Computed values

We ran r2SCAN+rVV10 on the francium gold neptunium selenide FrAuNpSe₃ (Cmcm, no. 63) and found that its net magnetic moment is 0.50 μB/atom.